First-principles data

a-HfO2 with an OH site density of 6.7 sites/nm², HfCl4 adsorbed on a full inhibitor layer of butyl(dimethylamino)dimethylsilane (bound by SiMe2(nBu)(NMe2) + H* → SiC6H15* + C2H7N; 2.5 per nm²), 1.19 nm² slab cell, gas phase at 10 Pa by transition-state theory on optB88-vdW//r²SCAN+rVV10 (remark: not checked against measurements; one patch of a glass that a learned potential made; with estimated vibrations) => log10 θeq of the intact molecule at 250 °C, neglecting reactions -6.7